Simulation summary

Compound & Symmetry & Theory & Remark & Enthalpy of mixing ΔH$_{mix}$ from the F-43m end members ScPtCuSn and ScNiCuSn [meV atom⁻¹] \\
\hline
Sc$_2$NiPtCu$_2$Sn$_2$ & P-4m2, tetragonal & PBEsol & doubtful: the cell and its end members may not have kept one structure & 1.704 \\